Simulation summary

[r2SCAN] monoclinic AgAuS4(010) in No. 13, Ag-terminated, with 2 S beneath, from the bulk band edges: E_vac − E_CBM = 4.41 eV
[HSE06] tetragonal BaSr3Bi2O(110) in No. 107, terminated by a half-occupied layer of Sr, with BaSrBi2O beneath, from the bulk band edges: E_vac − E_CBM = 1.31 eV
[HSE06] PbAl2O4 in Ama2, (010) surface, ending in 2 Al over 3 O, from the bulk band edges: E_vac − E_CBM = 2.38 eV
[r²SCAN+U] orthorhombic Ba4FeTaO8(111) in No. 65, O-terminated, with 2 Ba beneath, from the bulk band edges: E_vac − E_CBM = 1.40 eV
[HSE06] rhombohedral NiPtF6(01-12) in No. 148, terminated by a half-occupied layer of F, with 2 F and NiPt beneath, from the bulk band edges: E_vac − E_CBM = 5.76 eV
[r2SCAN] tetragonal GeSiS4(110) in No. 82, S-terminated, with SiS2 beneath, from the bulk band edges: E_vac − E_CBM = 4.29 eV
[r2SCAN] Cd2OS in I-42d, (101) surface, ending in half a plane of Cd over S, from the bulk band edges: E_vac − E_CBM = 5.41 eV
[r2SCAN] monoclinic AgGaSeS(11-1) in No. 9, Se-terminated, with Ga beneath, from the bulk band edges: E_vac − E_CBM = 4.61 eV
[HSE06] hexagonal In2BP3O12(10-11) in No. 176, terminated by a half-occupied layer of O, with P beneath, from the bulk band edges: E_vac − E_CBM = 3.14 eV
[HSE06] tetragonal Pr2Ti2O5S2(107) in No. 139, S-terminated, with PrO, Ti, S, O, O, O, PrO and Ti beneath, from the bulk band edges (remark: 4f levels left out): E_vac − E_CBM = 5.00 eV
[r2SCAN] monoclinic Al4GeO8(20-1) in No. 12, O-terminated, with Al beneath, from the bulk band edges: E_vac − E_CBM = 4.56 eV
[HSE06] monoclinic Sn4(C2O4)(PO4)2(001) in No. 14, terminated by a half-occupied layer of Sn, with O beneath, from the bulk band edges: E_vac − E_CBM = 3.03 eV
[r²SCAN+rVV10] monoclinic C16H10AgClN2O4(10-2) in No. 7, H-terminated, with H and C beneath, from the bulk band edges: E_vac − E_CBM = 3.68 eV
[r²SCAN+rVV10] rhombohedral K4HgAs2(0001) in No. 166, K-terminated, with As beneath, from the bulk band edges: E_vac − E_CBM = 1.47 eV
[r2SCAN] trigonal Rb3Er(PO4)2(01-11) in No. 164, terminated by a half-occupied layer of Rb, with O beneath, from the bulk band edges (remark: 4f levels left out): E_vac − E_CBM = -0.41 eV
[HSE06] β-plumbous fluoride(331), F-terminated, with Pb beneath, from the bulk band edges: E_vac − E_CBM = 1.50 eV
[HSE06] Sr5Mo2N7 in P-1, (001) surface, ending in Mo over N, from the bulk band edges: E_vac − E_CBM = 1.91 eV
[r2SCAN] La3AlO6 in Cmc21, (110) surface, ending in O over La and O, from the bulk band edges: E_vac − E_CBM = 0.28 eV
[r2SCAN] Be2Si2As3P in C2, (11-1) surface, ending in BeSiAsP over BeAs, from the bulk band edges: E_vac − E_CBM = 4.13 eV
[r²SCAN+U] Ba2NiWO6 in Fm-3m, (100) surface, ending in NiWO4 over O, from the bulk band edges: E_vac − E_CBM = 3.29 eV
[HSE06] trigonal BaAlSiH(11-20) in No. 156, BaAlSiH-terminated, with BaAlSiH beneath, from the bulk band edges: E_vac − E_CBM = 2.84 eV
[HSE06] weberite-type Gd3NbO7(110) in No. 63, terminated by a half-occupied layer of O, with 2 O and Gd beneath, from the bulk band edges: E_vac − E_CBM = 2.55 eV
[r2SCAN] FeRh2S4 in Fd-3m, (100) surface, ending in 2 S over 2 Rh, from the bulk band edges: E_vac − E_CBM = 5.37 eV
[HSE06] monoclinic ZnNbO3F(100) in No. 12, O-terminated, with Zn beneath, from the bulk band edges: E_vac − E_CBM = 2.91 eV